Computed values

formula & space group & case & theory & theoretical band gap [eV] \\
\hline
ScZnAsO & R-3m & on the lattice of YZnAsO & r2SCAN+D3(BJ) & 0.30 \\
Au3Ga3S3Te2Se & P31m & - & r2SCAN & 0.00 \\
orthorhombic Zn3CaMgO5 & Imm2 & - & HSE06 & 3.10 \\
trigonal Al5GaPAs5 & P3m1 & biaxially strained by +1.2% in the (0001) plane & r2SCAN & 1.60 \\